PBEsol ΔSCF on r2SCAN+rVV10 geometries run on bare, unpassivated (10-10) AlN, surface N atom (bonded to 3 Al, and to Cl of the adsorbate; level with the adsorbate-free surface's top heavy atom) beside reacted Cl2 (split into Cl (on Al) and Cl (on N)), coverage 1.08 per nm² (remark: its lab check passed, but had no case like this; other products may be lower; less sure, as electrons probably drifted into a level that the hole pulls down) finished: E_B(N 1s) (adsorbate-free surface E_vac = 0, calibrated to one experimental line) = 403.52 eV, N 1s BE shift from the substrate signal = 2.16 eV
PBEsol ΔSCF on r2SCAN+rVV10 geometries run on aminated (001)-oriented monoclinic HfO2 with surface densities of 3.8 nm⁻² for bridging NH2 and 3.8 nm⁻² for bridging OH, surface N atom (bonded to 2 H, and to C of the adsorbate; donating an H bond to O; 1.7 Å above the adsorbate-free surface's top heavy atom) beside reacted W(CO)6 (turned into C6H2NO6W (with NH2 from the slab, on Hf)), coverage 0.95 per nm² (remark: its lab check passed, but had no case like this; the surface is metastable, as it has a lower form; other products may be lower) finished: E_B(N 1s) (adsorbate-free surface E_vac = 0, calibrated to one experimental line) = 404.21 eV
r2SCAN ΔSCF on r2SCAN+rVV10 geometries run on bare β-Si3N4(0001), surface N atom (bonded to H and 2 Si; 0.3 Å below the adsorbate-free surface's top heavy atom) beside reacted iPrOH (split into C3H7O (on Si) and H (on N)), coverage 0.67 per nm² (remark: its lab check passed, but had no case like this; the surface is metastable, as it has a lower form; other products may be lower) finished: E_B(N 1s) (adsorbate-free surface E_vac = 0, calibrated to one experimental line) = 403.41 eV, N 1s BE shift from the substrate signal = 0.77 eV, N 1s core-level shift excluding final-state screening, relative to the same line of the substrate = 0.21 eV, final-state term of ΔE_B(N 1s) relative to the substrate peak = 0.56 eV
PBEsol ΔSCF on r2SCAN+rVV10 geometries run on hydroxylated α-Al2O3(0001), with 15.3 bridging OH per nm², N atom (in a molecule with no bond to the surface; bonded to 2 C and Ta; N-C 1.44 to 1.45 Å, N-Ta 2.03 Å; one of 4 alike) of intact adsorbed Ta(NMe2)5, coverage 0.73 per nm² (remark: its lab check passed, but had no case like this) finished: E_B(N 1s) (adsorbate-free surface E_vac = 0, calibrated to one experimental line) = 402.15 eV